Formula, Symmetry, System, Theory, Remark, Result, experiment
PbCrO(BO3), Pnma, -, HSE, -, theoretical minimum vertical gap between the valence and conduction bands 3.39 eV; bandgap calculated with spin–orbit coupling (SOC) 3.18 eV, -
CaMgPd, Pnma, -, r²SCAN, -, V/N 22 Å3/atom, -
GeS3, P21/m, wavelength: 589, "HSE06 with independent particles, at long wavelengths", -, HSE06 independent-particle refractive index in the long-wavelength limit 3.13; static-limit birefringence Δn(0) at the HSE06 independent-particle level 0.500, GeS3 (amorphous): refractive index 2.113 (at 589 nm)
Hf7Cu10, Cmce, (100)-oriented surface, r²SCAN, -, γ_surf 2.1 J m⁻², -
Sc5Pb3, P63/mcm, -, r²SCAN, -, shear elastic modulus 49 GPa; Young modulus 120 GPa, -
Lu3Ni2Ga4, P-6, "(12-30) surface, no spin", r²SCAN, -, γ_surf 1.6 J m⁻², -
HfRhSi, Pnma, dilute Al solute, r²SCAN, -, ΔH_sol(Al) -0.54 eV; Al solution enthalpy at saturation 0.28 eV; Al impurity relaxation volume Ω_rel 3.2 Å³, -
ZnIn2SnSb4, I-42m, -, evGW0 from r2SCAN, -, evGW0 direct band gap 0.57 eV, -
MgHg2CdTe4, I-4, -, r2SCAN+rVV10, -, ρ 6.34 g/cm^3; formation energy with respect to competing phases 11 meV per atom; atomization energy per atom 2.29 eV/atom, -
ZnGa2SnO6, R3, -, r²SCAN, -, heat of formation -1.9 eV/atom, -
NdRhCl, R-3m, -, vdW-DF3-opt2, -, exfoliation energy 14.9 meV Å⁻², -
Ho6CoSb2, P-62m, H interstitial, r²SCAN, in a cell of 18 atoms, volume occupied by a single inserted H atom 1.6 Å³, -
Ca3YPd4, P4/mmm, (001)-oriented surface, "RPA, on RPBE's structures", -, RPA adsorption energy of H -0.35 eV; RPA adsorption energy of CO -0.89 eV; adsorption energy difference (H minus CO) in the random phase approximation 0.54 eV, -
BiAlTeO6, P312, "neutral O vacancy, O-rich", r²SCAN, -, formation energy E_f 3.0 eV, -
CuP2, P21/c, (111)-oriented surface, r2SCAN+rVV10, -, γ_surf 1.0 J m⁻², -
TiNb3C4, R-3m, -, r²SCAN, -, ρ 7.08 g/cm^3; formation energy with respect to competing phases 10 meV per atom; atomization energy per atom 7.54 eV/atom; density of states at the Fermi energy 0.34 per eV per atom, -
AlTaO4, Pbcn, -, G0W0@r2SCAN, -, theoretical G₀W₀ gap 5.54 eV, -
Ba8Ti3Nb4O24, P-3m1, -, r²SCAN, -, heat of formation -3.3 eV/atom, -
MgB7, Imma, -, r²SCAN, -, shear elastic modulus 195 GPa; Young modulus 435 GPa, -
Cd3MnTe4, Pmm2, -, r2SCAN+rVV10, -, shear elastic modulus 13 GPa; Young modulus 36 GPa, -
SnSiSe2, Pmc21, (012)-oriented surface, r2SCAN+rVV10, -, γ_surf 0.4 J m⁻², -
AgCu2SbTe4, I-42m, Cl interstitial, r2SCAN+rVV10, with the framework broken, E_b of one added Cl atom 0.06 eV, -
CaMn2Sb2, P-3m1, -, r2SCAN+rVV10, -, V/N 26 Å3/atom, -
BiIn7Se20, Cm, (010) surface, r2SCAN+rVV10, perhaps lowered by a distortion, γ_surf 0.4 J m⁻², -
La6PtAg5, Cmmm, (010)-oriented surface, r²SCAN, -, work function 2.9 eV, -
Au2HfAl, Fm-3m, -, r²SCAN, -, V/N 18 Å3/atom, -
orthorhombic Sr2Si, -, -, r2SCAN+rVV10, -, bulk modulus B_0 32 GPa, -
La2Pt4Al3, Cmce, -, r²SCAN, -, heat of formation -1.2 eV/atom, -
wurtzite CdS, P63mc, -, r2SCAN+rVV10, -, net spin moment 0.0 μB per atom, -
CuSb, P63/mmc, (0001)-oriented surface, r²SCAN, -, γ_surf 0.5 J m⁻², -
CrZr15O32, P1, -, r²SCAN, -, shear elastic modulus 111 GPa; Young modulus 286 GPa, -
Mg2Si2As3P, C2, Mg-site Ag, "the study of a defect (r2SCAN, along one configuration coordinate)", -, full width at half-maximum (FWHM) of the defect-related PL band at 300 K 0.20 eV; total Huang-Rhys (HR) factor of the defect centre 3.4, -